Sc3InC2 (No. 194) / r2SCAN / field gradient Vzz (In) -11.7 ×10²¹ V/m² / field gradient's asymmetry (In) 0.02 / quadrupole coupling size (In) 219 MHz / highest NQR line (In) 36.4 MHz / field gradient Vzz (C) 0.81 ×10²¹ V/m² / field gradient's asymmetry (C) 0.10